Calculated properties

InLaO4Sr [Pnma, #62] / r²SCAN / V/N 14.8 A^3/atom
(10-11)-oriented AlBe3Nb2 surface [P63/mmc, #194] / r²SCAN / surface energy per unit area 2.63 J m⁻²
La2In [P-6m2] / r²SCAN / highest magnetic moment on any atom 0.34 μB / μ_0M_s 0.00 T / magnitude of the spin polarisation P at the Fermi energy 0.00 % / magnetic energy difference ΔE = E_other − E_FM (lowest-energy other order) -9 meV per magnetic atom
O8P3Rb [P-3, #147] / HSE / theoretical direct band gap 7.37 eV / theoretical fundamental gap including spin–orbit effects 7.23 eV